{"formula": "amorphous Ta2O5 with 4.7 OH/nm²", "case": "reaction O-H* + O-Hf(NEtMe)3* → (O)2Hf(NEtMe)2* + HNEtMe (later ligand exchange; following O-H* + Hf(NEtMe)4 → O-Hf(NEtMe)3* + HNEtMe; the grafted Hf is bonded to one O and one OH of the surface), 1.27 nm² cell", "xc": "r2SCAN+rVV10", "remark": "may be largely strain; one patch of a glass that a learned potential made", "formed Hf-O bond length in the final state (FS) [Å]": 2.05}